Within r2SCAN+rVV10, the band of the antisymmetric deformation of CH3 bonded to Ga (4 modes per cell) at the reacting site after the step Hf-O-H* + GaMe3 → Hf-O-GaMe2* + CH4 (earlier: HfCl4 binds at O-H and loses Cl as HCl, then H2O replaces the grafted group's Cl with OH, releasing HCl (three times)) on OH-terminated α-cristobalite SiO2(101) with 4.9 single Si-OH groups per nm² (1.6 nm² cell) (remark: such values missed their lab check in r2SCAN+rVV10; the product may have lower forms) is found to have a harmonic frequency ω of the band's lowest-frequency mode of 1437 cm⁻¹ and a highest harmonic frequency in the band of 1449 cm⁻¹.

Vanadium replacing Si neighboring Mg replacing Si in 4H-SiC (space group P6_3mc) (4H polytype, charge +1, spin 1, on the hexagonal site of Si and the quasi-cubic site of Si, about Cs symmetry, nucleus: Si with 4 C at 1.86 to 1.89 Å, 1.86 Å from the atom with the most spin, mean of 2 alike) was studied in r2SCAN on HSE06 geometries, where its Voronoi spin population of the atom equals 0.006 electrons.

Within r2SCAN meta-GGA, a Ga atom (bonded to 4 O; 3.05 Å from the defect) at an O vacancy (charge +2; the missing O was bonded to 2 Ga and 1 Zn; nearest metals Ga at 2.0 Å, Ga at 2.4 Å, Zn at 2.9 Å, Ga at 3.0 Å and Zn at 3.7 Å) in amorphous gallium zinc oxide with an atomic Ga:Zn ratio of 2:1 (remark: not checked against measurements; a learned potential made the glass; includes a lasting rearrangement of the glass; without the cell's charged background, about 0.2 eV higher per unit of positive charge; with the core hole its sign may differ) is found to have a Ga 1s binding energy shift in the initial-state approximation, relative to the Ga mean in the pristine film of 0.23 eV and an initial-state Ga 1s core-level binding energy shift relative to the same atom in the defect-free structure of 0.42 eV.

An ordered monolayer of the carboxylic acid C13H10O2 (R-COOH → RCOO* + H*, R = biphenyl-4-yl, H* on a surface anion) on bare rutile TiO2(110) (2.61 molecules per nm², 1 per cell) was studied in rev-vdW-DF2 (remark: this kind of calculation missed its lab check; sensitive to the slab's thickness), where its monolayer thickness d between the uppermost atoms of the uncoated substrate and of the molecules, neglecting H equals 6.5 Å.

The etch step (*Ge)3Ge(OCH3) + HF(g) → (*Ge)2GeF(OCH3) + *GeH (HF breaking the Ge-Ge back bond) on Ge(111) covered by 1 ML H (one per top Ge atom) (1.25 nm² cell) was studied in HSE06-D3(BJ)//r2SCAN+rVV10 (remark: r2SCAN+rVV10 missed its lab check on barriers), where its forward activation barrier starting from the adsorbed reactant equals 2.38 eV, its energy of the TS referenced to the separated reactants equals 1.84 eV and its reverse activation barrier, Ea,rev equals 1.32 eV.

Within HSE06 hybrid DFT, a regular Si-Si bond with added S near the interface of SiO2 on Si0.5Ge0.5(001) strained to Si (1.6 Å into the Si0.5Ge0.5 from interface 1) (remark: one site in one model) is found to have a net spin magnetic moment in charge state 0 of 0.00 μB, a shortest bond length of the S atom, to Si, charge state 0 of 2.116 Å and an IAO charge of the S atom, charge state 0 of -0.44 e.

Hf on La's site next to a vacancy of O in hexagonal La2O3 (space group P-3m1) (in its lowest form at each charge) was studied in r2SCAN meta-GGA (remark: not checked against measurements), where its minimum principal component of the elastic dipole tensor, charge state +1, Fermi level at the valence band maximum (positive for expansion) equals -6.9 eV, its middle principal elastic dipole moment at charge +1, Fermi level at VBM (sign convention: positive expands the crystal) equals -5.0 eV and its elastic dipole tensor, max. principal value (q = +1, EF at VBM, > 0 for expansion) equals 0.2 eV.

Within r2SCAN meta-GGA, an interstitially incorporated O2 molecule in amorphous gallium-zinc oxide (Ga:Zn molar ratio of 5:1) (at a site beside a void where it rests at charge 0 as a triplet O2 molecule, with O bonded to no metal, and O bonded to no metal) (remark: a learned potential made the glass; not checked against measurements, and a related check on crystals missed; one site in one model) is found to have a (−2/0) level's depth below the conduction band minimum of 0.76 eV, a (−1/0) level's depth below the conduction band minimum of 0.90 eV and a (−2/−1) level's depth below the conduction band minimum of 0.61 eV.

Within binary-encounter-Bethe (BEB) theory on G0W0 levels//ωB97X-D3(BJ), gaseous Ga(GeH3)Cl2 (name: dichloro(germyl)gallium) (remark: this method missed its lab check) is found to have a maximum total EI cross section of 14.3 Å².

Within HSE06 hybrid DFT, interstitial Mg in Ga3AlP4 (space group P-43m) (an ordered alloy, with the pure elements as reservoirs) (remark: a lower state may be missing; not checked against measurements) is found to have a defect formation energy E^f for a mid-gap Fermi level of 1.66 eV, a most stable charge state with the Fermi level at midgap of 2 e, a formation energy at the VBM for charge state +2 of -0.63 eV and a formation energy at the VBM for charge state 0 of 2.96 eV.

The band of the antisymmetric C-H stretch of CH2 bonded to C and Rh (one mode per cell) at the reacting site after the step ZnEt2 → ZnEt* + Et* on bare Rh(111) (1.0 nm² cell) was studied in rev-vdW-DF2 (remark: not checked against measurements; the product may have lower forms), where its IR band intensity per simulation cell (electric field along the surface normal) equals 0.0 km/mol.

Within r2SCAN+rVV10, fluorinated bixbyite Y2O3(111), with 3.1 bridging F per nm², after adsorbing 3.1 HF per nm² (1.94 nm² cell) (remark: a rebuilt layer, which a real surface needn't reach) is found to have a back bonds broken per computational cell of 2.

the Zn-decorated bcc Mo Σ11(113)[1-10] symmetric tilt GB (substituting for Mo, 3.04 solute atoms per nm²) was studied in PBEsol + Landauer transport (remark: the same calculation in r2SCAN missed its lab check on pure metals' clean boundaries; may not be converged), where its increase in resistance-area product over the clean boundary equals 0.277 fΩ m², its specific resistance (resistance × area) equals 1.09 fΩ m², its average reflection probability R equals 57.9 % and its Landauer conductance per unit area equals 0.5295 ×10¹⁵ S/m².

Ge on Zr's site next to Hf on Zr's site in monoclinic ZrO2 (space group P21/c) (charge +1, spin 1/2, about C1 symmetry, nucleus: Zr with 7 O at 2.03 to 2.22 Å, 2.22 Å from the atom with the most spin) was studied in PBEsol on HSE06 geometries (remark: the isotropic part lacks core polarization), where its ⁹¹Zr anisotropic hyperfine coupling constant b (A∥ = a + 2b) equals -0.55 MHz.

Within r2SCAN meta-GGA, an O atom (neighbours Ga at 1.87 Å (which has 4 O), Zn at 1.88 Å (3 O), In at 2.07 Å (5 O); 3.83 Å from the defect) at an O vacancy (charge 0; the missing O was bonded to 2 In, 1 Ga and 1 Zn; nearest metals In at 1.8 Å, Zn at 1.9 Å, In at 2.3 Å, Zn at 3.2 Å and Ga at 3.2 Å) in amorphous InGaZnO_x (In/Ga/Zn molar ratio 1/3/2) (remark: not checked against measurements; a learned potential made the glass; includes a lasting rearrangement of the glass; with the core hole its sign may differ) is found to have an O 1s binding energy shift in the initial-state approximation, relative to the O mean in the pristine film of -0.32 eV and an initial-state O 1s core-level binding energy shift relative to the same atom in the defect-free structure of -0.63 eV.

Within r2SCAN+rVV10 on rescaled rev-vdW-DF2 geometries, Ru_Ti in TiSi(210) (Si/Ti-terminated, site depth 3.1 Å) (axes b < c < a) (remark: the same calculation in rev-vdW-DF2 missed its lab check on pure metals) is found to have a substitutional formation energy E_form (Ru supplied by solid ruthenium, Ti removed to solid titanium) of 1.38 eV and a solute segregation energy (zero at the corresponding site 5.1 Å deep, negative where this site is more stable) of -0.04 eV.

Ru(EtCp)2 adsorbed on a free monolayer of WS2 (coverage 0.72 per nm², intact) was studied in r2SCAN+rVV10, where its surface deformation energy equals 0.00 eV, its adsorbate preparation energy equals 0.04 eV, its adsorbate-surface interaction energy E_int at the adsorbed geometry equals -0.70 eV and its non-local van der Waals contribution to the adsorption energy equals -0.59 eV.

An ordered alloy formed by replacing 1 out of every 8 Al atoms with Be in AlN (space group P6_3mc) (wurtzite structure, neutral Al7BeN8 cell of symmetry P3m1, in tension along [0001], other stresses relaxed) was studied in r2SCAN meta-GGA (remark: the cell distorts with no load, and only one orientation of that was followed), where its volumetric strain at a tensile strain of 15% equals 11.7 %, its volumetric strain at a tensile strain of 16.5% equals 13.2 %, its volumetric strain at a tensile strain of 17.5% equals 14.2 %, its volumetric strain at a tensile strain of 18.8% equals 15.6 % and its volumetric strain at a tensile strain of 20% equals 17.2 %.

Within HISS + one-dimensional multiphonon theory with HSE06 coupling, Li replacing Mg in MgO (space group Fm-3m) (net spin 1 μB at charge 0 and 0 μB at charge -1) (remark: from an extrapolated curve; near or past the s-wave limit, so it only shows fast capture; such values missed their lab check badly, and real capture can be far faster) is found to have a direct nonradiative multiphonon hole capture cross section at T = 300 K, initial charge state -1 of 2.4e-13 cm².

Vacancy-mediated Rh diffusion in PtAl2 (space group Fm-3m) (on Al's site, paired with a vacancy of Al) was studied in PBEsol on r2SCAN geometries (remark: not checked against measurements), where its binding energy of the solute–vacancy pair (positive values mean binding) equals 0.96 eV.

Within transition-state theory on r2SCAN+rVV10 with PBEsol's prefactor, an individual Bi adatom at the Ti(0001) B-step with triangular microfacets (remark: this method missed its lab check on barriers; only a scale, as the barrier is under 3 kT) is found to have a rate constant k(25 °C) per path for hops along the step's lower edge of 1.1e+11 s⁻¹, a rate constant k(100 °C) per path for hops along the step's lower edge of 1.8e+11 s⁻¹, a rate constant k(250 °C) per path for hops along the step's lower edge of 3.3e+11 s⁻¹ and a rate constant k(400 °C) per path for hops along the step's lower edge of 4.5e+11 s⁻¹.

TaBr5 adsorbed on Al-terminated Al3Ta(110) precovered with 3.6 CH3CH(CH2)CH3 per nm² (1.4 nm² cell) was studied in rev-vdW-DF2, where its net adsorbate charge (Bader partitioning of the electron density) equals -0.17 e, its adsorption-induced work function change equals 0.21 eV and its top harmonic vibrational frequency of the adsorbed species equals 268 cm⁻¹.

Within optB88-vdW//rev-vdW-DF2, the reaction Ni(CH2CHCH2)* + O* → Ni(CH2CHCH)* + OH* on the Ni(111) surface (remark: this method puts whole depositions too far uphill) is found to have a ΔE_rxn (species adsorbed separately) of 0.32 eV.

Within r2SCAN+rVV10//rev-vdW-DF2, adsorbed Si3H8 on NiSi(111) (mixed Ni/Si termination, Cl precoverage 6.9 nm⁻²) (1.16 nm² cell) (remark: the same calculation in rev-vdW-DF2 missed its lab check on clean surfaces; an adsorbed state may be short-lived) is found to have a chemisorption or physisorption energy (negative if bound) of -0.62 eV.